PET-OMat-S (machine-learned potential) predicts that BaLa3Pd (Pm-3m) has a formation energy per atom of -0.17 eV/atom.